Simulation summary

Calculations on the reaction Hf(NMe2)4 → C8H23HfN4* + H* (by C-H scission; Hf(NMe2)4 = tetrakis(dimethylamido)hafnium) at a full inhibitor layer of (diethylamino)trimethylsilane (bound by SiMe3(NEt2) → SiC7H18N* + ½ H2; 1.9 per nm²), less one molecule per cell, on clean Ru(0001) (supercell area of 1.57 nm²) with optB88-vdW//r2SCAN+rVV10 (remark: not checked against measurements) yield a reaction energy (from the separated reactants to the adsorbed products) of -3.40 eV.

With rev-vdW-DF2//r2SCAN+rVV10, we obtain for the reaction Ge-H* + PH2(tBu) → Ge-tBu* + PH3 (PH2(tBu) = (tert-butyl)phosphine) on Ge(100) (2×1) reconstructed surface with every dimer atom capped by one H (supercell area of 1.28 nm²) (remark: r2SCAN+rVV10 missed its lab check on barriers; from a constrained structure, not a true saddle) an activation barrier (from the adsorbed state) of 1.91 eV and a transition-state energy (relative to the separated reactants) of 1.59 eV.

With transition-state theory on rev-vdW-DF2//r2SCAN+rVV10, we obtain for the reaction [C6H6N]* + HfCl4 → Cl* + [C6H6N]HfCl3 at a full inhibitor layer of aniline (bound by aniline + OH* → C6H6N* + H2O; 4.6 per nm²), less one molecule per cell, on hydroxylated monoclinic HfO2(-111), with 2.3 terminal OH and 2.3 bridging OH per nm² (1.31 nm² cell, gas at 10 Pa) (remark: not checked against measurements; from a constrained structure, not a true saddle; the top may be a constrained point on the way into the layer; with estimated vibrations) a Arrhenius activation energy of the reaction from the adsorbed state (250 °C) of 0.66 eV, a log10 of the rate constant of the reaction from the adsorbed state in s⁻¹ (250 °C) of 6.8, a log10 of the reverse rate constant in s⁻¹ (250 °C) of 8.9 and a log10 of the reaction probability per collision (250 °C) of -7.3.

With ωB97M-V//r2SCAN+rVV10, we obtain for the reaction MoOCl4 → MoOCl4* (with its Mo=O added across a bond of the surface's Si, which opens) on amorphous SiO2 surface with 4.1 F atoms per nm² (supercell area of 1.45 nm²) (remark: r2SCAN+rVV10 missed its lab check on barriers; a higher saddle may lie on the way; one patch of a glass that a learned potential made; the slab has a lower form) an activation barrier (from the adsorbed state) of 1.75 eV and a transition-state energy (relative to the separated reactants) of 0.97 eV.

With transition-state theory on rev-vdW-DF2//r2SCAN+rVV10, we obtain for the reaction Ru(EtCp)2 → Ru(EtCp)* + EtCp* (Ru(EtCp)2 = bis(ethylcyclopentadienyl)ruthenium) at a full inhibitor layer of imidazole (bound by imidazole → C3H3N2* + ½ H2; 6.1 per nm²) on clean Cu(111) (1.48 nm² supercell, gas pressure 10 Pa) (remark: not checked against measurements; a surface atom is drawn up, over an unknown barrier; from a constrained structure, not a true saddle; with estimated vibrations) a Arrhenius activation energy of the reaction from the adsorbed state (250 °C) of 4.33 eV, a log10 of the rate constant of the reaction from the adsorbed state in s⁻¹ (250 °C) of -27.8 and a log10 of the reaction probability per collision (250 °C) of -41.5.

With optB88-vdW//r2SCAN+rVV10, we obtain for the reaction SiMe2(nOct)(NMe2) → C12H28NSi* + H* (by C-H scission, on the surface's metal atoms; SiMe2(nOct)(NMe2) = (dimethylamino)dimethyl(octyl)silane) on clean TiN (100) facet (supercell area of 1.78 nm²) (remark: r2SCAN+rVV10 missed its lab check on barriers; crowded by its periodic images) an activation barrier (from the adsorbed state) of 1.83 eV and a transition-state energy (relative to the separated reactants) of -0.09 eV.

Calculations on the reaction Hf(NMe2)4 → C8H23HfN4* + H* (by C-H scission; Hf(NMe2)4 = tetrakis(dimethylamido)hafnium) at a full inhibitor layer of (tert-butyl)(dimethylamino)dimethylsilane (bound by SiMe2(tBu)(NMe2) → SiC8H20N* + ½ H2; 2.0 per nm²), less one molecule per cell, on clean W(110) (supercell area of 1.48 nm²) with r2SCAN+rVV10 (remark: not checked against measurements; an unconfirmed saddle) yield a transition-state energy (relative to the separated reactants) of -0.72 eV, an activation barrier (from the adsorbed state) of 0.45 eV and a shift of the transition-state energy by the inhibitor (inhibited less uninhibited surface, each at its best site) of 2.90 eV.

With transition-state theory on HSE06-D3(BJ)//r2SCAN+rVV10, we obtain for the reaction Mo(PhEt)2 → Mo(PhEt)* + PhEt (Mo(PhEt)2 = bis(ethylbenzene)molybdenum) on amorphous InGaZnO4 with 6.9 OH per nm² (1.16 nm² cell, gas at 10 Pa) (remark: r2SCAN+rVV10 missed its lab check on sticking probabilities; a lower path may exist; an electron probably moves on adsorption; crowded by its periodic images; one patch of a glass that a learned potential made; the slab has a lower form) a Arrhenius activation energy of the reaction from the adsorbed state (250 °C) of 1.85 eV and a log10 of the rate constant of the reaction from the adsorbed state in s⁻¹ (250 °C) of -4.6.

With RPBE//r2SCAN+rVV10, we obtain for the reaction Ru(tmm)(CO)3 → C7H5O3Ru* + H* (by C-H scission, on the surface's metal atoms; Ru(tmm)(CO)3 = tricarbonyl(trimethylenemethane)ruthenium) on Mo(110), with half a layer of O in threefold hollows (2×1) (1.12 nm² cell) (remark: r2SCAN+rVV10 missed its lab check on barriers; a lower, reacted state exists; the saddle may be that of another motion) an activation barrier (from the adsorbed state) of 0.41 eV.

Calculations on the reaction N-H* + MoOCl4 → N-MoOCl3* + HCl on 2×1 reconstruction of Si(100) with one NH2 and one H coadsorbed on each dimer and NH2 at the same end of every dimer in a row (supercell area of 1.18 nm²) with HSE06-D3(BJ)//r2SCAN+rVV10 (remark: not checked against measurements) yield a reaction energy (from the separated reactants to the separated products) of -0.54 eV.